We ran r2SCAN+rVV10 on tetragonal BaAgSe2 [P4/nmm] and found that its electric field gradient V_zz at Ag is -0.30 ×10²¹ V/m², its electric field gradient asymmetry η at the silver nucleus is 0.00, its electric field gradient V_zz at Ba is -2.62 ×10²¹ V/m², its electric field gradient asymmetry η at the barium nucleus is 0.00, its Ba NQCC (absolute value) is 14.9 MHz and its highest zero-field quadrupole resonance frequency of the Ba nuclei is 7.46 MHz.
We ran r²SCAN on tetragonal Mn2FeZnN [P4/mmm] and found that its d ln μ/d ln V of the magnetic moment μ is 0.70 and its bulk modulus (K) is 142 GPa.
We ran r²SCAN on rhombohedral MgTi2Pd4Zn [R-3m] and found that its Ti NQCC (absolute value) is 1.49 MHz, its highest zero-field quadrupole resonance frequency of the Ti nuclei is 0.319 MHz, its electric field gradient V_zz at Zn is -0.17 ×10²¹ V/m², its electric field gradient asymmetry η at the zinc nucleus is 0.00, its Zn NQCC (absolute value) is 0.497 MHz and its highest zero-field quadrupole resonance frequency of the Zn nuclei is 0.149 MHz.
We ran r²SCAN on tetragonal Y2MnPdC [P4/mmm] and found that its n(Y 4d) per atom summed over filled states is 2.0, its occupied Y 4d band center relative to the Fermi level is -2.21 eV, its n(Mn 3d) per atom summed over filled states is 5.5, its occupied Mn 3d band center relative to the Fermi level is -2.70 eV, its n(Pd 4d) per atom summed over filled states is 9.3 and its occupied Pd 4d band center relative to the Fermi level is -2.90 eV.